SnHf4S4Se6 in P3m1, #156, +3% [1-100] uniaxial strain by rev-vdW-DF2 => volume per atom 24.5 Å3/atom